First-principles data

At the PBE+D3(BJ) level, sulfur incorporated on the bromine sublattice (site 4 of 12) in monoclinic NaLiNb2Br12 (sodium lithium niobium bromide) [Pc, No. 7] (sublattice concentration 1/24) shows a M_tot per cell of 1 Bohr magnetons and a maximum local spin moment of 0.314 Bohr magnetons.
At the DFT (PBEsol) level, a neutral H interstitial in Na3As [P63/mmc] (24-atom cell) (remark: doubtful: the moment doesn't fit the electron count, so bands are partly filled on this k-mesh) shows a M_tot per cell of 0.558 Bohr magnetons and a maximum local spin moment of 0.038 Bohr magnetons.
At the PBE0 level, manganese incorporated on the zinc sublattice (site 2 of 4) in trigonal MgCdZn4O6 (magnesium cadmium zinc oxide) [P3m1, No. 156] (25% Mn substitution) shows a M_tot per cell of 5 Bohr magnetons and a maximum local spin moment of 4.521 Bohr magnetons.
At the r2SCAN+D3(BJ) level, a neutral magnesium vacancy defect in tetragonal KMgScN2 (potassium magnesium scandium nitride) [P-4m2, No. 115] (40-atom simulation cell) shows a M_tot per cell of 2 Bohr magnetons and a maximum local spin moment of 0.294 Bohr magnetons.
According to MS2, a neutral Al-on-Mn antisite in MnAl2O4 spinel [Fd-3m] (28-atom cell) (remark: doubtful: the moment doesn't fit the electron count, so bands are partly filled on this k-mesh) has a M_tot per cell of 4.972 Bohr magnetons and a maximum local spin moment of 4.366 Bohr magnetons.
According to r2SCAN+rVV10, ruthenium incorporated on the nickel sublattice in L12 NiPt3 [Pm-3m, No. 221] (sublattice concentration 1/8) (remark: doubtful) has a M_tot per cell of 13.93 Bohr magnetons.
According to PBE+D3(BJ), cadmium incorporated on the indium sublattice (site 2 of 6) in trigonal As5In6Sb [P3m1, No. 156] (16.7% Cd substitution) (remark: doubtful) has a M_tot per cell of 0.000 Bohr magnetons and a maximum local spin moment of 0.000 Bohr magnetons.
At the PBE+D3(BJ) level, a neutral cadmium vacancy defect (next to 4 Se) in trigonal Cd2Mg2Se3Te [P3m1, No. 156] (32-atom simulation cell) (remark: doubtful: the moment doesn't fit the electron count, so bands are partly filled on this k-mesh) shows a M_tot per cell of 0.919 Bohr magnetons and a maximum local spin moment of 0.156 Bohr magnetons.
At the DFT (r2SCAN) level, a neutral manganese-on-tellurium antisite defect in orthorhombic MnTe (manganese monotelluride) [Cmc2_1, No. 36] (32-atom simulation cell) shows a M_tot per cell of 3 Bohr magnetons and a maximum local spin moment of 4.473 Bohr magnetons.
According to RPBE, a neutral bismuth vacancy defect (site 1 of 2) in triclinic Na2AgBi3S6 (sodium silver bismuth sulfide) [P-1, No. 2] (24-atom simulation cell) (remark: doubtful) has a M_tot per cell of 0.302 Bohr magnetons and a maximum local spin moment of 0.053 Bohr magnetons.
According to vdW-DF, a neutral indium vacancy defect in corundum-type diindium trioxide [R-3c, No. 167] (30-atom simulation cell) has a M_tot per cell of 3 Bohr magnetons and a maximum local spin moment of 0.585 Bohr magnetons.
According to mBJ, cadmium incorporated on the aluminum sublattice in cubic AlN (aluminium nitride) [F-43m, No. 216] (sublattice concentration 1/27) has a M_tot per cell of 1 Bohr magnetons and a maximum local spin moment of 0.157 Bohr magnetons.